Calculated properties

Within revPBE, Cd1 Ge1 Mg1 O6 Pb1 (R3) is found to have a theoretical min. direct gap of 0.770 eV.
Ba2Pd4PSi3 (P4mm) was studied in PW91 (remark: doubtful: the k-mesh, or the interpolation on it, may be too coarse), where its density of electronic states g(E) within roughly 0.2 eV on either side of the Fermi level equals 0.435 states/eV per atom.